Simulation summary

sodium indium germanide (NaInGe) [F-43m], neutral In monovacancy (VIn), 24-atom simulation cell, with respect to the elemental phases
functional: r2SCAN+SOC
defect formation energy: 2.42 eV

WB4 (tungsten tetraboride) [P63/mmc], neutral H interstitial (H(i)), W-rich case, periodic cell with 40 atoms
functional: SevenNet-0 (machine-learned potential)
defect formation energy: 1.11 eV